Computed values

Calculations on Zn7Se4S2Te (Cm) with DFT-PBEsol yield a lowest optical phonon at the zone centre (negative if imaginary) of 38.84 cm⁻¹.
Calculations on CaCo2PSi (I4mm, no. 107) with HISS yield a lowest optical phonon at the zone centre (negative if imaginary) of 228.5 cm⁻¹.